* La4Y2Si3Se3 in C2/m: vdW-DF3-opt1 (remark: doubtful: it includes the strain energy of another functional's geometry) enthalpy of formation -1.34 eV per atom
* tetragonal lead dioxide in I4_1/amd: optPBE-vdW DOS near E_F (about ±0.2 eV) 0.560 states/eV per atom
* SbAl3N4 in Cm: PET-OMat-S (machine-learned potential) V/N 14.6 Å3/atom
* delta-tantalum nitride in Fm-3m: DFT (LDA) DOS near E_F (about ±0.2 eV) 0.422 states/eV per atom, Fermi velocity averaged over the Fermi surface 9.546 10⁵ m/s
* Sr3TiFe2O9 in P4/mmm, -1.6% uniaxial strain along [110]: DFT-r2SCAN average lateral strain 0.403 %
* Ba3Mn2FeO9 in P3m1, -0.75% biaxial strain in the (0001) plane: PBEsol+DMFT largest long-lived d-shell local moment in the paramagnetic state 3.762 Bohr magnetons, maximum equal-time d-shell moment 3.919 Bohr magnetons
* rhombohedral Ti2PtNiSi2 in R3m: LAK V/N 15.9 Å3/atom
* orthorhombic Nb2Ni5Pd5 in Pmmm: DFT (LDA) DOS near E_F (about ±0.4 eV) 0.843 states/eV per atom